DFT results

formula; symmetry; method; result
Pb4GeTe5; I4; GGA-PBEsol; "polycrystalline shear modulus in the Voigt-Reuss-Hill approximation 25.34 GPa; aggregate Young's modulus Y (VRH) 63.34 GPa; elastic stiffness coefficient c11 111.6 GPa; elastic stiffness coefficient c12 20.41 GPa; elastic stiffness coefficient c13 4.37 GPa"
In3Rh3Nb3Li2Na; Imm2; GGA-PBEsol; "polycrystalline shear modulus in the Voigt-Reuss-Hill approximation 66.22 GPa; aggregate Young's modulus Y (VRH) 172.4 GPa; max. Γ phonon freq. (computed cell) 411.2 cm-1; LiNbRhIn–NaNbRhIn mixing energy (F-43m endmembers as reference) 5.729 meV atom⁻¹; ν_H 0.302; longitudinal wave speed c_L in a polycrystal 5.255 km/s"
Mo3W2S10; Cm; SevenNet-0+D3(BJ) (machine-learned potential); "polycrystalline shear modulus in the Voigt-Reuss-Hill approximation 31.02 GPa; aggregate Young's modulus Y (VRH) 81.09 GPa; ν_H 0.307"
FeMn2V3; P4/mmm; PET-OMat-S (machine-learned potential); "polycrystalline shear modulus in the Voigt-Reuss-Hill approximation 103.4 GPa; aggregate Young's modulus Y (VRH) 267.3 GPa; elastic stiffness coefficient c11 386.5 GPa; elastic stiffness coefficient c12 134.6 GPa; elastic stiffness coefficient c13 122.4 GPa; elastic stiffness coefficient c33 399.3 GPa"
V2CdCaO7; C2; GGA-PBEsol; "polycrystalline shear modulus in the Voigt-Reuss-Hill approximation 28.38 GPa; aggregate Young's modulus Y (VRH) 76.56 GPa; max. Γ phonon freq. (computed cell) 916.8 cm-1; Ca2V2O7–Cd2V2O7 mixing energy (C2/m endmembers as reference) 2.364 meV atom⁻¹; ν_H 0.349; longitudinal wave speed c_L in a polycrystal 5.613 km/s"
NiRh3; Fmmm; PET-OMat-S (machine-learned potential); "polycrystalline shear modulus in the Voigt-Reuss-Hill approximation 121.2 GPa; aggregate Young's modulus Y (VRH) 310.3 GPa; elastic stiffness coefficient c11 344.6 GPa; elastic stiffness coefficient c12 183.2 GPa; elastic stiffness coefficient c13 177.1 GPa; elastic stiffness coefficient c33 348.4 GPa"
In3Au2Mg3Ge; Cm; MACE-MPA-0 (machine-learned potential); "polycrystalline shear modulus in the Voigt-Reuss-Hill approximation 7.96 GPa; aggregate Young's modulus Y (VRH) 22.66 GPa; max. Γ phonon freq. (computed cell) 223.7 cm-1; ν_H 0.423; longitudinal wave speed c_L in a polycrystal 2.854 km/s; transverse wave speed c_T in a polycrystalline solid 1.043 km/s"
InCu2LaO4; P-3m1; MACE-MPA-0 (machine-learned potential); "polycrystalline shear modulus in the Voigt-Reuss-Hill approximation 27.22 GPa; aggregate Young's modulus Y (VRH) 75.21 GPa; elastic stiffness coefficient c11 139.4 GPa; elastic stiffness coefficient c12 74.62 GPa; elastic stiffness coefficient c13 82.33 GPa; elastic stiffness coefficient c33 217.2 GPa"
Au4Ag3; Immm; EAM (force field); "polycrystalline shear modulus in the Voigt-Reuss-Hill approximation 33.68 GPa; aggregate Young's modulus Y (VRH) 93.67 GPa; ν_H 0.391; longitudinal wave speed c_L in a polycrystal 3.454 km/s; transverse wave speed c_T in a polycrystalline solid 1.463 km/s; elastic-constant Debye temperature T_D 192.4 K"
AlRhIrMg; F-43m; PET-OMat-S (machine-learned potential); "polycrystalline shear modulus in the Voigt-Reuss-Hill approximation 94.73 GPa; aggregate Young's modulus Y (VRH) 239.8 GPa; elastic stiffness coefficient c11 288.8 GPa; elastic stiffness coefficient c12 111.4 GPa; elastic stiffness coefficient c44 98.95 GPa; ν_H 0.266"
In2Mg3Ca3; P-62m; PET-OMat-S (machine-learned potential); "polycrystalline shear modulus in the Voigt-Reuss-Hill approximation 18.20 GPa; aggregate Young's modulus Y (VRH) 45.56 GPa; elastic stiffness coefficient c11 56.90 GPa; elastic stiffness coefficient c12 18.53 GPa; elastic stiffness coefficient c13 22.48 GPa; elastic stiffness coefficient c33 38.15 GPa"
Li9Mg2CoO3; P-3m1; PET-OMat-S (machine-learned potential); "polycrystalline shear modulus in the Voigt-Reuss-Hill approximation 19.91 GPa; aggregate Young's modulus Y (VRH) 51.13 GPa; max. Γ phonon freq. (computed cell) 472.2 cm-1; ν_H 0.284; longitudinal wave speed c_L in a polycrystal 6.026 km/s; transverse wave speed c_T in a polycrystalline solid 3.309 km/s"
Bi2GaBa6; P-62m; PET-MAD-S 1.6 (machine-learned potential); "polycrystalline shear modulus in the Voigt-Reuss-Hill approximation 12.15 GPa; aggregate Young's modulus Y (VRH) 30.86 GPa; elastic stiffness coefficient c11 38.82 GPa; elastic stiffness coefficient c12 17.24 GPa; elastic stiffness coefficient c13 12.75 GPa; elastic stiffness coefficient c33 38.09 GPa"
Al4Sc3Y; Im-3m; SevenNet-0 (machine-learned potential); "polycrystalline shear modulus in the Voigt-Reuss-Hill approximation 13.42 GPa; aggregate Young's modulus Y (VRH) 38.04 GPa; max. Γ phonon freq. (computed cell) 247.7 cm-1; YAl–ScAl mixing energy (Pm-3m endmembers as reference) 26.09 meV atom⁻¹; ν_H 0.417"
ZnIn2Se4; P3m1; PET-OMat-S+D3(BJ) (machine-learned potential); "polycrystalline shear modulus in the Voigt-Reuss-Hill approximation 14.96 GPa; aggregate Young's modulus Y (VRH) 40.10 GPa; elastic stiffness coefficient c11 76.72 GPa; elastic stiffness coefficient c12 34.35 GPa; elastic stiffness coefficient c13 24.10 GPa; elastic stiffness coefficient c33 62.32 GPa"
CuCo8; I4/mmm; MEAM (force field); "polycrystalline shear modulus in the Voigt-Reuss-Hill approximation 83.80 GPa; aggregate Young's modulus Y (VRH) 219.1 GPa; elastic stiffness coefficient c11 313.7 GPa; elastic stiffness coefficient c12 121.5 GPa; elastic stiffness coefficient c13 142.4 GPa; elastic stiffness coefficient c33 267.2 GPa"
TiNbMnRu; P4mm; PET-OMat-S (machine-learned potential); "polycrystalline shear modulus in the Voigt-Reuss-Hill approximation 90.45 GPa; aggregate Young's modulus Y (VRH) 236.2 GPa; elastic stiffness coefficient c11 367.9 GPa; elastic stiffness coefficient c12 110.4 GPa; elastic stiffness coefficient c13 122.5 GPa; elastic stiffness coefficient c33 378.9 GPa"
Ni2Cu3Ag4; C2/m; PET-OMat-S (machine-learned potential); "polycrystalline shear modulus in the Voigt-Reuss-Hill approximation 28.94 GPa; aggregate Young's modulus Y (VRH) 80.28 GPa; max. Γ phonon freq. (computed cell) 246.4 cm-1; Ag4Cu5–Ag4Ni5 mixing energy (C2/m endmembers as reference) 8.262 meV atom⁻¹; ν_H 0.387; longitudinal wave speed c_L in a polycrystal 4.040 km/s"
AlGa4As3Sb2; R3m; PET-OMat-S (machine-learned potential); "polycrystalline shear modulus in the Voigt-Reuss-Hill approximation 32.01 GPa; aggregate Young's modulus Y (VRH) 79.62 GPa; elastic stiffness coefficient c11 97.26 GPa; elastic stiffness coefficient c12 30.91 GPa; elastic stiffness coefficient c13 24.99 GPa; elastic stiffness coefficient c33 109.7 GPa"
Li2SiSe2S; Cmc21; GGA-PBEsol; "polycrystalline shear modulus in the Voigt-Reuss-Hill approximation 12.32 GPa; aggregate Young's modulus Y (VRH) 32.98 GPa; ν_H 0.339; longitudinal wave speed c_L in a polycrystal 4.102 km/s; transverse wave speed c_T in a polycrystalline solid 2.026 km/s; elastic-constant Debye temperature T_D 243.9 K"
HgInAu6Mg4; P2/m; PET-MAD-S 1.6 (machine-learned potential); "polycrystalline shear modulus in the Voigt-Reuss-Hill approximation 19.16 GPa; aggregate Young's modulus Y (VRH) 53.41 GPa; max. Γ phonon freq. (computed cell) 251.8 cm-1; ν_H 0.394; longitudinal wave speed c_L in a polycrystal 3.015 km/s; transverse wave speed c_T in a polycrystalline solid 1.261 km/s"
CoTi3Zr3SeS; P-6; MACE-MPA-0 (machine-learned potential); "polycrystalline shear modulus in the Voigt-Reuss-Hill approximation 58.52 GPa; aggregate Young's modulus Y (VRH) 154.7 GPa; max. Γ phonon freq. (computed cell) 274.0 cm-1; Zr3Ti3CoSe2–Zr3Ti3CoS2 mixing energy (P-62m endmembers as reference) -2.556 meV atom⁻¹; ν_H 0.322; longitudinal wave speed c_L in a polycrystal 5.881 km/s"
Co5Ta; Cmmm; PET-OMat-S (machine-learned potential); "polycrystalline shear modulus in the Voigt-Reuss-Hill approximation 98.36 GPa; aggregate Young's modulus Y (VRH) 252.6 GPa; ν_H 0.284; longitudinal wave speed c_L in a polycrystal 5.389 km/s; transverse wave speed c_T in a polycrystalline solid 2.961 km/s; elastic-constant Debye temperature T_D 432.5 K"
BiMg2Sr4P3; Cm; PET-OMat-S (machine-learned potential); "polycrystalline shear modulus in the Voigt-Reuss-Hill approximation 24.12 GPa; aggregate Young's modulus Y (VRH) 60.02 GPa; max. Γ phonon freq. (computed cell) 298.8 cm-1; Sr2MgBi2–Sr2MgP2 mixing energy (Cmc21 endmembers as reference) 19.91 meV atom⁻¹; ν_H 0.244; longitudinal wave speed c_L in a polycrystal 4.245 km/s"